| formula | case | method | number of vacant O sites left | number of vacant Si sites left | number of atoms left out of place (interstitial, shifted or on another element's site) | number of atoms that took a like atom's site | final distance of the struck atom from its site [Å] |
|---|---|---|---|---|---|---|---|
| SiO2 | recoiling Si atom, α-quartz structure, bonded to 4 O, 180-atom cell at 0 K, kicked about 3° off [11-20], 56° from pointing at a bonded neighbour, on a line that passes 0.3 Å from the Si atom 4.9 Å ahead, one trajectory after a recoil of 35.7 eV | r2SCAN molecular dynamics | 0.00 | 0.00 | 6 | 0.00 | 1.5 |